Computed values

AgCoPO₄ (P1̄) / r²SCAN+U / rms displacement at 298 K (P, a) 0.081 Å / rms displacement at 298 K (P, b) 0.071 Å / rms displacement at 298 K (P, c) 0.074 Å / rms displacement at 298 K (O, a) 0.114 Å / rms displacement at 298 K (O, b) 0.092 Å / rms displacement at 298 K (O, c) 0.099 Å
sodium gallate (R3̄m) / r2SCAN / rms displacement at 298 K (Na, c) 0.082 Å / rms displacement at 298 K (Na, perpendicular to c) 0.089 Å / rms displacement at 298 K (Ga, c) 0.067 Å / rms displacement at 298 K (Ga, perpendicular to c) 0.057 Å / rms displacement at 298 K (O, c) 0.069 Å / rms displacement at 298 K (O, perpendicular to c) 0.067 Å
cesium hexafluorostannate (P3̄m1) / r2SCAN / rms displacement at 298 K (Cs, c) 0.152 Å / rms displacement at 298 K (Cs, perpendicular to c) 0.137 Å / rms displacement at 298 K (Sn, c) 0.126 Å / rms displacement at 298 K (Sn, perpendicular to c) 0.113 Å / rms displacement at 298 K (F, c) 0.170 Å / rms displacement at 298 K (F, perpendicular to c) 0.159 Å
ErMoO4F (P21/c) / r2SCAN / rms displacement at 298 K (O, a) 0.104 Å / rms displacement at 298 K (O, b) 0.101 Å / rms displacement at 298 K (O, c) 0.101 Å / rms displacement at 298 K (F, a) 0.105 Å / rms displacement at 298 K (F, b) 0.097 Å / rms displacement at 298 K (F, c) 0.092 Å
Rb₃CoO₂ (Pnma) / r2SCAN / rms displacement at 298 K (Rb, a) 0.158 Å / rms displacement at 298 K (Rb, b) 0.202 Å / rms displacement at 298 K (Rb, c) 0.167 Å / rms displacement at 298 K (Co, a) 0.124 Å / rms displacement at 298 K (Co, b) 0.134 Å / rms displacement at 298 K (Co, c) 0.130 Å
yttrium nickel borocarbide (I4/mmm) / r2SCAN / rms displacement at 298 K (Y, c) 0.083 Å / rms displacement at 298 K (Y, perpendicular to c) 0.060 Å / rms displacement at 298 K (Ni, c) 0.069 Å / rms displacement at 298 K (Ni, perpendicular to c) 0.065 Å / rms displacement at 298 K (B, c) 0.081 Å / rms displacement at 298 K (B, perpendicular to c) 0.078 Å
Eu₂(CN₂)Cl₂ (C2/m) / r2SCAN / rms displacement at 298 K (N, a) 0.098 Å / rms displacement at 298 K (N, b) 0.114 Å / rms displacement at 298 K (N, c) 0.120 Å / rms displacement at 298 K (Cl, a) 0.110 Å / rms displacement at 298 K (Cl, b) 0.131 Å / rms displacement at 298 K (Cl, c) 0.120 Å
Ca₄SbAsO (I4mm) / r2SCAN / rms displacement at 298 K (O, c) 0.118 Å / rms displacement at 298 K (O, perpendicular to c) 0.078 Å